PBEsol run on YPdBC, (100)-oriented film, with a thickness of about 9 Å, orientation given in the ordered crystal's own axes finished: density of states within about 0.2 eV of the Fermi level = 0.233 states/eV per atom
optPBE-vdW run on monoclinic CoPtSe4 [P2/m], nanosheet, 2 ML finished: density of states within about 0.2 eV of the Fermi level = 0.719 states/eV per atom